## clean GaAs(110), surface As atom (bonded to 3 Ga, and to Si of the adsorbate; 0.2 Å below the adsorbate-free surface's top heavy atom) beside the adsorbed product of the step SiMe3(NMe2) → SiMe3* + NMe2*, coverage 0.74 per nm²
r²SCAN on r²SCAN+rVV10 geometries results
remark: the product may have lower forms
atoms-in-molecules (AIM) charge on As in the ground state: -0.95 e
final-state partial charge on As from Bader analysis, including the charge of the core hole: -0.94 e